Calculated properties

We ran r2SCAN on the (La_Rh + Rh_La) defect complex in LaRh$_{3}$ [R$\bar{3}$m, #166] (charge: 0) and found that its formation energy of a close antisite pair is 2.26 eV.
When the (Mn_Sr + Sr_Mn) defect complex in SrMn$_{7}$O$_{12}$ [Im$\bar{3}$, #204] (charge: 0) is calculated with r²SCAN+U, the formation energy of a close antisite pair is 3.24 eV.